Simulation summary

## MgAg3, (111) film, about 9 Å thick, with Li for the outermost Ag
RPBE results
remark: doubtful
density of states N(E) averaged over approximately EF ± 0.2 eV: 0.462 states/eV per atom

## Fe2CoPt in Pmm2
vdW-DF-cx results
density of states N(E) averaged over approximately EF ± 0.4 eV: 0.752 states/eV per atom
spin polarization near the Fermi level: -52.09 %
largest on-site spin moment: 2.850 Bohr magnetons

## marcasite-type RuSb2 in Pnnm, (010) surface, 6.7 Å film
DFT (r2SCAN) results
avg. NN distance rNN: 2.573 angstrom
film thickness measured between the outermost atomic centers: 5.336 angstrom
shortest interatomic contact: 2.537 angstrom

## AlBN2, thin film exposing the (11-20) face, ~8 Å slab cut parallel to {110} of the cubic parent structure, with As occupying the outermost Al sites
DFT (PBEsol) results
ionization potential: 5.90 eV

## yttrium thallium germanide (YTlGe) in No. 63
revPBE results
density of states N(E) averaged over approximately EF ± 0.2 eV: 0.498 states/eV per atom

## CoFe intermetallic in No. 65, (100) facet, 4.2 Å thin film
WC results
density of states N(E) averaged over approximately EF ± 0.2 eV: 1.321 states/eV per atom
spin polarization near the Fermi level: -76.42 %
largest on-site spin moment: 2.827 Bohr magnetons

## NbWSSe3 in P3m1
optB86b-vdW results
remark: doubtful
density of states N(E) averaged over approximately EF ± 0.4 eV: 0.414 states/eV per atom

## ordered NiGe0.5Si0.5 (100) surface in No. 31, 5.1 Å thin film
DFT (PBE) results
remark: doubtful: it includes the strain energy of another functional's geometry
surface energy γ: 1.57 J/m²

## NaLiTaNbO6 in R3
SevenNet-l3i5 (machine-learned potential) results
volume per atom: 11.8 A^3/atom

## indium(III) antimonide (InSb), thin film exposing the (100) face, approx. thickness 12 Å, As instead of the outermost Sb
DFT (PBEsol) results
density of states N(E) averaged over approximately EF ± 0.2 eV: 0.447 states/eV per atom

## chalcopyrite AgGaS2 in I-42d, (110) surface, 8.2 Å film
PBE0@PBE results
calculated band gap Eg: 3.41 eV
experiment: bulk AgGaS2 (chalcopyrite, I-42d): band gap 2.64 eV

## MgH2O2, Cd substituting for Mg in a sheet, 1 in 7
WC results
ionization potential: 4.23 eV

## nickel (Ni), thin film exposing the (0001) face, approx. thickness 10 Å, Au instead of the outermost Ni
DFT (PBEsol) results
avg. NN distance rNN: 2.443 angstrom
vertical height h between the lowest and highest atoms: 8.886 angstrom
distance from a substituent to the closest unsubstituted atom of the slab: 2.832 angstrom

## ordered Sc0.5In0.5ZrN2 in No. 160
DFT (PBEsol) results
density of states N(E) averaged over approximately EF ± 0.4 eV: 0.203 states/eV per atom

## Cu5AuSn2 intermetallic in No. 38, neutral missing gold atom, 32-atom host supercell, chemical potentials taken from the elemental phases
PET-OMAD-S (machine-learned potential) results
defect formation energy: 0.43 eV

## ordered La2Hf1.5Ti0.5O7 in No. 166
HSEsol results
calculated band gap Eg: 4.96 eV